Calculated properties

orthorhombic Bi2CdBa2 in Cmc2_1, #36
functional: MACE-MPA-0 (machine-learned potential)
Hill-averaged shear modulus GH: 10.06 GPa
Young's modulus (Voigt–Reuss–Hill average): 26.24 GPa
νH: 0.305
longitudinal wave velocity of the polycrystalline aggregate: 2.342 km/s
transverse sound velocity vt of the polycrystalline aggregate: 1.242 km/s
elastic Debye temperature θD: 119.8 K

tetragonal SnInMg2Sr in I4mm, #107
functional: PET-MAD-S 1.6 (machine-learned potential)
Hill-averaged shear modulus GH: 26.42 GPa
Young's modulus (Voigt–Reuss–Hill average): 64.31 GPa
elastic tensor component C11: 69.90 GPa
elastic tensor component C12: 16.73 GPa
elastic tensor component C13: 22.31 GPa
elastic tensor component C33: 79.88 GPa